| crystal | space group | theory | remark | heat of formation [eV/atom] |
|---|---|---|---|---|
| TaV2MoO6 | R3 | HSE06 hybrid DFT | doubtful | -2.5 |